Simulation summary

Crystal & Symmetry & Theory & Result \\
\hline
orthorhombic Sr$_3$Mg$_2$Ga$_9$ & Immm & r2SCAN meta-GGA & unscreened plasma energy of free electrons 4.11 eV; least unscreened plasma energy over polarisations 3.47 eV; lowest plasmon 12.86 eV; sunlight absorbed by an opaque piece 39 %; daylight through a 10 nm film 15 %; width of hyperbolic range 0.00 eV \\
La2NiZnC & P4/mmm & r2SCAN meta-GGA & unscreened plasma energy of free electrons 4.31 eV; least unscreened plasma energy over polarisations 3.78 eV; lowest plasmon 5.87 eV; plasmonic quality −ε1/ε2 at 633 nm 0.23; sunlight absorbed by an opaque piece 39 %; daylight through a 10 nm film 30 % \\
monoclinic Cs$_2$Hg$_5$ & C2/m & r2SCAN meta-GGA & unscreened plasma energy of free electrons 2.69 eV; least unscreened plasma energy over polarisations 2.24 eV; lowest plasmon 6.47 eV; sunlight absorbed by an opaque piece 57 %; daylight through a 10 nm film 50 %; width of hyperbolic range 0.00 eV \\
tetragonal MgNiPtGa & I$\bar{4}$m2 & r2SCAN meta-GGA & unscreened plasma energy of free electrons 6.43 eV; least unscreened plasma energy over polarisations 5.11 eV; lowest plasmon 17.32 eV; plasmonic quality −ε1/ε2 at 633 nm 0.39; sunlight absorbed by an opaque piece 37 %; daylight through a 10 nm film 33 % \\
orthorhombic SrCaPd$_2$Zn & Imm2 & r2SCAN meta-GGA & unscreened plasma energy of free electrons 4.69 eV; least unscreened plasma energy over polarisations 4.05 eV; lowest plasmon 7.14 eV; plasmonic quality −ε1/ε2 at 633 nm 0.41; sunlight absorbed by an opaque piece 40 %; daylight through a 10 nm film 42 % \\
Y3Rh2Pt & P4/mmm & r2SCAN meta-GGA & unscreened plasma energy of free electrons 5.05 eV; least unscreened plasma energy over polarisations 4.60 eV; lowest plasmon 11.54 eV; plasmonic quality −ε1/ε2 at 633 nm 0.59; sunlight absorbed by an opaque piece 38 %; daylight through a 10 nm film 45 % \\
orthorhombic Zr$_2$NbAl & Cmcm & r2SCAN meta-GGA & unscreened plasma energy of free electrons 3.02 eV; least unscreened plasma energy over polarisations 2.81 eV; lowest plasmon 17.22 eV; sunlight absorbed by an opaque piece 41 %; daylight through a 10 nm film 19 %; width of hyperbolic range 0.00 eV \\
tetragonal ordered Mg$_{0.5}$Zn$_{0.5}$Pd$_7$ & P4/mmm & r2SCAN meta-GGA & unscreened plasma energy of free electrons 5.04 eV; least unscreened plasma energy over polarisations 4.52 eV; plasmonic quality −ε1/ε2 at 633 nm 0.74; sunlight absorbed by an opaque piece 28 %; daylight through a 10 nm film 24 %; width of hyperbolic range 0.00 eV \\
monoclinic Ni$_8$Ge$_2$Si & C2/m & r2SCAN meta-GGA & unscreened plasma energy of free electrons 4.25 eV; least unscreened plasma energy over polarisations 3.83 eV; lowest plasmon 18.70 eV; plasmonic quality −ε1/ε2 at 633 nm 0.38; sunlight absorbed by an opaque piece 39 %; daylight through a 10 nm film 31 % \\
Ca2PdGa6 & C2/m & r2SCAN meta-GGA & unscreened plasma energy of free electrons 4.83 eV; least unscreened plasma energy over polarisations 4.53 eV; lowest plasmon 13.41 eV; plasmonic quality −ε1/ε2 at 633 nm 0.29; sunlight absorbed by an opaque piece 34 %; daylight through a 10 nm film 18 % \\
tetragonal Ti$_8$ON$_4$ & P$\bar{4}$m2 & r2SCAN meta-GGA & unscreened plasma energy of free electrons 2.90 eV; least unscreened plasma energy over polarisations 2.85 eV; lowest plasmon 14.42 eV; plasmonic quality −ε1/ε2 at 633 nm 0.27; sunlight absorbed by an opaque piece 40 %; daylight through a 10 nm film 27 % \\
trigonal Mg$_2$Rh$_3$Bi & P$\bar{3}$m1 & r2SCAN meta-GGA & unscreened plasma energy of free electrons 3.53 eV; least unscreened plasma energy over polarisations 3.35 eV; lowest plasmon 17.22 eV; sunlight absorbed by an opaque piece 45 %; daylight through a 10 nm film 22 %; width of hyperbolic range 0.00 eV \\
orthorhombic YZr$_2$Sn & Cmcm & r2SCAN meta-GGA & unscreened plasma energy of free electrons 1.90 eV; least unscreened plasma energy over polarisations 0.95 eV; lowest plasmon 14.60 eV; sunlight absorbed by an opaque piece 46 %; daylight through a 10 nm film 23 %; width of hyperbolic range 0.00 eV \\
monoclinic Ag$_2$Au$_2$Bi & C2/m & r2SCAN meta-GGA & unscreened plasma energy of free electrons 5.51 eV; least unscreened plasma energy over polarisations 4.85 eV; plasmonic quality −ε1/ε2 at 633 nm 0.59; sunlight absorbed by an opaque piece 30 %; daylight through a 10 nm film 21 %; width of hyperbolic range 0.00 eV \\
monoclinic Ca$_2$Ag$_3$Au & Cm & r2SCAN meta-GGA & unscreened plasma energy of free electrons 5.01 eV; least unscreened plasma energy over polarisations 4.46 eV; lowest plasmon 8.49 eV; plasmonic quality −ε1/ε2 at 633 nm 0.69; sunlight absorbed by an opaque piece 31 %; daylight through a 10 nm film 34 % \\
hexagonal Ta$_2$NiZn$_3$ & P6$_3$/mmc & r2SCAN meta-GGA & unscreened plasma energy of free electrons 3.19 eV; least unscreened plasma energy over polarisations 3.07 eV; lowest plasmon 17.93 eV; plasmonic quality −ε1/ε2 at 633 nm 0.09; sunlight absorbed by an opaque piece 41 %; daylight through a 10 nm film 26 % \\